First-principles data

r2SCAN gives RhMgSr₂O₆(100) in I4/m (t_film = 8.3 Å) (remark: not the ground state) a work function of 5.27 eV.

PBEsol predicts that BiU₂N₂(101) in I4/mmm (t_film = 7.4 Å) has a work function of 2.43 eV.